## Sr2CoAuN (P4/mmm)
r2SCAN results
C11: 122 GPa
C12: 30.0 GPa
C13: 28.0 GPa
C33: 234 GPa
C44: 27.2 GPa
C66: 23.0 GPa

## Sr2Zn3Sn (Fmmm, #69)
r2SCAN results
C11: 36.9 GPa
C12: 29.5 GPa
C13: 30.4 GPa
C22: 93.2 GPa
C23: 23.0 GPa
C33: 90.3 GPa